Simulation summary

r²SCAN+rVV10 gives a shorted capacitor of polar (Pca21) Hf0.5Zr0.5O2 (001) between O-ended IrO2(100) electrodes (8 cation planes thick, ordered alloy, rutile IrO2 strained to fit the film, abrupt single-domain model, polarization counted from cubic fluorite, with 1/2 O added for each outermost cation at its top interface, polarized toward the top interface, at the interface that the polarization points toward) (remark: not checked against measurements; an electrode reconstructed; the film reconstructed here) an areal density of contacts from the film's Zr to the electrode's O of 3.8 per nm², a shortest length of contacts from the film's Zr to the electrode's O of 2.22 Å, a mean length of contacts from the film's Zr to the electrode's O of 2.41 Å, an areal density of contacts from the film's Hf to the electrode's Ir of 6.3 per nm², a shortest length of contacts from the film's Hf to the electrode's Ir of 2.89 Å and a mean length of contacts from the film's Hf to the electrode's Ir of 3.39 Å.